DFT results

We ran CCSD(T)//ωB97X-D3(BJ) on the gas-phase ion-pair formation e⁻ + Mo(CO)(CNMe) → Mo(CNMe)⁻ + CO⁺ + e⁻ (CNMe: methyl isocyanide) (remark: not checked against measurements; some of this molecule's thresholds have a large triples correction; a ground state's spin is unsure) and found that its minimum energy thermochemically required for the reaction at 0 K is 14.53 eV.
We ran r²SCAN-D4//ωB97X-D3(BJ) on the gas-phase ion-pair formation e⁻ + FeF(CO) → FeF⁻ + CO⁺ + e⁻ (remark: not checked against measurements) and found that its minimum energy thermochemically required for the reaction at 0 K is 14.30 eV.
We ran B2GP-PLYP-D3(BJ)//ωB97X-D3(BJ) on the negative-ion formation pathway Zn(OSiH3) + e⁻ → SiH3O⁻ + Zn in the gas phase (remark: not checked against measurements) and found that its minimum energy thermochemically required for the reaction at 0 K is -1.05 eV.
We ran ωB97M-V//ωB97X-D3(BJ) on the gas-phase ion-pair formation e⁻ + Ti(vinyl)(OMe)3 → Ti(OMe)3⁺ + C2H3⁻ + e⁻ (remark: not checked against measurements) and found that its minimum energy thermochemically required for the reaction at 0 K is 8.73 eV.
We ran B2GP-PLYP-D3(BJ)//ωB97X-D3(BJ) on the gas-phase dissociative ionization e⁻ + Sc(SiMe3)Cl2 → ScCl2⁺ + SiMe3 + 2 e⁻ (remark: not checked against measurements) and found that its minimum energy thermochemically required for the reaction at 0 K is 9.45 eV.
We ran PBE0-D3(BJ)//ωB97X-D3(BJ) on the gas-phase dissociative ionization e⁻ + InMeF → InMe + F⁺ + 2 e⁻ (remark: not checked against measurements) and found that its minimum energy thermochemically required for the reaction at 0 K is 21.05 eV.
We ran PBE0-D3(BJ)//ωB97X-D3(BJ) on the gas-phase dissociative electron attachment e⁻ + AlMe2Ph → AlMe2 + Ph⁻ (remark: not checked against measurements) and found that its minimum energy thermochemically required for the reaction at 0 K is 2.93 eV.
We ran ωB97M-V//ωB97X-D3(BJ) on the gas-phase dissociative ionization e⁻ + CoOF → CoO + F⁺ + 2 e⁻ (remark: not checked against measurements) and found that its minimum energy thermochemically required for the reaction at 0 K is 22.35 eV.
We ran B2GP-PLYP-D3(BJ)//ωB97X-D3(BJ) on O⁻ formation from gas-phase CrO by electron attachment with loss of atomic Cr (remark: not checked against measurements; spin-contaminated) and found that its minimum energy thermochemically required for the reaction at 0 K is 2.58 eV.
We ran r²SCAN-D4//ωB97X-D3(BJ) on the gas-phase dissociative electron attachment e⁻ + HfCpH2 → HfH2 + Cp⁻ (remark: not checked against measurements) and found that its minimum energy thermochemically required for the reaction at 0 K is 3.03 eV.
We ran PBE0-D3(BJ)//ωB97X-D3(BJ) on the I-loss channel forming SiF3⁻ in DEA to gaseous SiF3I (remark: not checked against measurements) and found that its minimum energy thermochemically required for the reaction at 0 K is 1.05 eV.
When the gas-phase ion-pair formation e⁻ + IrCp(thf) → IrCp⁻ + THF⁺ + e⁻ (thf: tetrahydrofuran) is calculated with B2GP-PLYP-D3(BJ)//ωB97X-D3(BJ) (remark: not checked against measurements; a ground state's spin is unsure), the minimum energy thermochemically required for the reaction at 0 K is 9.50 eV.
When the gas-phase dissociative ionization e⁻ + MoCpH(CO)3 → MoCpH(CO)2 + CO⁺ + 2 e⁻ is calculated with PBE0-D3(BJ)//ωB97X-D3(BJ) (remark: not checked against measurements; a ground state's spin is unsure), the minimum energy thermochemically required for the reaction at 0 K is 16.33 eV.
We ran B2GP-PLYP-D3(BJ)//ωB97X-D3(BJ) on the gas-phase dissociative ionization e⁻ + IrCp(CO)(PF3) → IrCp(PF3)⁺ + CO + 2 e⁻ (remark: not checked against measurements) and found that its minimum energy thermochemically required for the reaction at 0 K is 10.21 eV.
We ran ωB97M-V//ωB97X-D3(BJ) on the gas-phase ion-pair formation e⁻ + Ta(NtBu)Br2 → TaBr2⁻ + NtBu⁺ (rearranged) + e⁻ (remark: not checked against measurements; a ground state's spin is unsure) and found that its minimum energy thermochemically required for the reaction at 0 K is 10.28 eV.
We ran B2GP-PLYP-D3(BJ)//ωB97X-D3(BJ) on the gas-phase ion-pair formation e⁻ + TiCl3(StBu) → TiCl3⁻ + StBu⁺ (rearranged) + e⁻ (remark: not checked against measurements) and found that its minimum energy thermochemically required for the reaction at 0 K is 7.42 eV.
We ran r²SCAN-D4//ωB97X-D3(BJ) on the gas-phase dissociative electron attachment e⁻ + AlH2(OiPr) → AlH(OiPr)⁻ + H (remark: not checked against measurements) and found that its minimum energy thermochemically required for the reaction at 0 K is 2.38 eV.
We ran B2GP-PLYP-D3(BJ)//ωB97X-D3(BJ) on the gas-phase dissociative electron attachment e⁻ + Ti(NMe2)(OH)3 → Ti(NMe2)(OH)2⁻ + OH (remark: not checked against measurements; a ground state's spin is unsure) and found that its minimum energy thermochemically required for the reaction at 0 K is 4.59 eV.
We ran ωB97M-V//ωB97X-D3(BJ) on the gas-phase dissociative ionization e⁻ + HfCl2(NMe2) → HfCl2⁺ + NMe2 + 2 e⁻ (remark: not checked against measurements) and found that its minimum energy thermochemically required for the reaction at 0 K is 11.60 eV.
When the gas-phase ion-pair formation e⁻ + SiH2(NEt2) → SiH(NEt2)⁺ + H⁻ + e⁻ is calculated with B2GP-PLYP-D3(BJ)//ωB97X-D3(BJ) (remark: not checked against measurements), the minimum energy thermochemically required for the reaction at 0 K is 9.31 eV.
When the gas-phase dissociative ionization e⁻ + BH3(PH3) → BH2(PH3) + H⁺ + 2 e⁻ is calculated with r²SCAN-D4//ωB97X-D3(BJ) (remark: not checked against measurements), the minimum energy thermochemically required for the reaction at 0 K is 17.31 eV.
We ran PBE0-D3(BJ)//ωB97X-D3(BJ) on the gas-phase dissociative ionization e⁻ + AlMe2(OiPr) → AlMe(OiPr) + CH3⁺ + 2 e⁻ (remark: not checked against measurements) and found that its minimum energy thermochemically required for the reaction at 0 K is 13.37 eV.
We ran CCSD(T)//ωB97X-D3(BJ) on the gas-phase ion-pair formation e⁻ + SnS → Sn⁺ + S⁻ + e⁻ (remark: not checked against measurements) and found that its minimum energy thermochemically required for the reaction at 0 K is 9.92 eV.
When the gas-phase dissociative ionization e⁻ + ZrCl2(OMe) → ZrCl2⁺ + OCH3 + 2 e⁻ is calculated with CCSD(T)//ωB97X-D3(BJ) (remark: not checked against measurements), the minimum energy thermochemically required for the reaction at 0 K is 12.67 eV.